Computed values

crystal & space group & theory & undoped electrical conductivity over relaxation time at 900 K [×10¹⁸ per Ω m s] \\
\hline
BaP3 & P21/c & r2SCAN with spin–orbit coupling & 0.00086 \\